| crystal | space group | system | functional | remark | computed bandgap energy [eV] |
|---|---|---|---|---|---|
| NpIr2Si2 (neptunium iridium silicide) | #129 | (100)-oriented surface, 4.1 Å slab | DFT (r2SCAN) | not the ground state | 0.0 |